Simulation summary

CsTa2V4Sb6 (C2/m)
functional: r2SCAN+rVV10
weighted surface energy γ̄ (Wulff shape): 0.58 J/m²
fractional area of the dominant set of symmetry-equivalent faces on the Wulff polyhedron: 56 %
flatness of the Wulff polyhedron: 3.13
elongation of the crystal's equilibrium form: 1.02
sphericity of the Wulff shape: 0.74
energy of formation of a 5 nm nanocrystal: -0.170 eV per atom

Zn2AuScO4 (P-3m1), start: r²SCAN
functional: GW (G0W0 from r2SCAN)
calculated bandgap energy: 2.43 eV

AlTe(1 0 0) surface (C2/m, #12)
functional: r2SCAN+rVV10
surface energy γ: 0.12 J/m²

NaTaO<sub>3</sub> (R-3, #148)
functional: G0W0 from r2SCAN, before the exciton
calculated G₀W₀ quasiparticle gap (excitonic effects neglected): 7.15 eV

Ca<sub>3</sub>SnS<sub>4</sub> (Pm-3m, #221)
functional: r2SCAN
cell volume per atom: 23.5 Å³/atom

Ca<sub>4</sub>Zn<sub>2</sub>As<sub>2</sub>Te<sub>3</sub> (P-3m1, #164)
functional: r2SCAN+rVV10
D<sub>calc</sub>: 4.70 g/cm3
decomposition energy ΔE<sub>d</sub> (compound minus competing phases): 29 meV/atom
crystal binding energy relative to isolated atoms: 3.74 eV per atom

RuSn4Te2 (P-3m1)
functional: r2SCAN
remark: the magnetic order is undecided
total magnetic moment per atom: 0.13 μB/atom

Ti<sub>3</sub>ReO(0 1 0) surface (Cmcm, #63)
functional: r2SCAN
surface energy γ: 1.80 J/m²

Hf3Ge (P42/n), (101) surface
functional: r2SCAN
work function φ: 3.73 eV

Mn5Ge4O18 (P-421m)
functional: r2SCAN
D<sub>calc</sub>: 5.68 g/cm3
decomposition energy ΔE<sub>d</sub> (compound minus competing phases): 2 meV/atom
crystal binding energy relative to isolated atoms: 4.99 eV per atom

Bi<sub>4</sub>(TeO<sub>3</sub>)<sub>4</sub>ICl<sub>3</sub> (P1, #1)
functional: HSE06
calculated E<sub>g</sub>^dir: 4.04 eV
calculated band gap with SOC: 3.34 eV
D<sub>calc</sub>: 5.84 g/cm3
decomposition energy ΔE<sub>d</sub> (compound minus competing phases): 11 meV/atom

Pd4HgZn2Bi (I4/mmm)
functional: r2SCAN
cell volume per atom: 16.7 Å³/atom

Ta3GeSi5 (C2)
functional: r2SCAN
formation energy per atom: -0.40 eV per atom

HoZnAsO (R-3m, #166)
functional: HSE06
formation energy per atom: -1.95 eV per atom

LiCuAl2 (Fm-3m), (210) surface
functional: r2SCAN
surface energy γ: 0.84 J/m²

MoIrPt2 (C2/m), (001) surface, slab: large
functional: RPBE
RPBE-calculated adsorption energy E<sub>ads</sub> for H<sub>2</sub>O: -0.15 eV
RPBE-calculated adsorption energy E<sub>ads</sub> for NH<sub>3</sub>: -0.70 eV
H<sub>2</sub>O adsorption energy minus NH<sub>3</sub> adsorption energy using the RPBE functional: 0.55 eV